At the LDA level, Zr3Cu2Pd2Si2 [Amm2, #38] (remark: doubtful: it includes the strain energy of another functional's geometry) shows a mixing energy relative to Zr3Cu4Si2 and Zr3Pd4Si2 in the P31m structure of -41.78 meV per atom.